Calculated properties

At the DFT-PBE level, Cs3Na2TiAs3 (space group C2/m) shows a calculated band gap of 0.81 eV.